DFT results

When rhombohedral ordered PbSe$_{0.5}$Te$_{0.5}$ [R$\bar{3}$m] is calculated with revPBE, the volume is 33 Å³/atom. When a two-dimensional crystal of Sb$_2$Se$_3$ (uniaxially strained by +4% along a shortest lattice vector) is calculated with PBEsol, the electron affinity is 4.8 eV. We ran r2SCAN on hexagonal Ga$_4$Ti$_5$ [P6$_3$/mcm] (+3% [0001] uniaxial strain) and found that its lattice constant a is 7.783 Å, its lattice constant c is 5.561 Å, its density is 5.899 g/cm³, its mean distance to the nearest neighbour is 2.652 Å, its shortest distance from Ga to its first shell of neighbours is 2.604 Å and its longest distance from Ga to its first shell of neighbours is 2.880 Å. In the lab, unstrained Ga4Ti5 (Ga4Ti5 type, P63/mcm) shows a = 7.861, c = 5.452 Å. When orthorhombic Ag$_2$AuPd [Pmm2] ((001) plane strained biaxially by -3%) is calculated with PET-MAD-S 1.6 (machine-learned potential), the volume is 16 Å³/atom.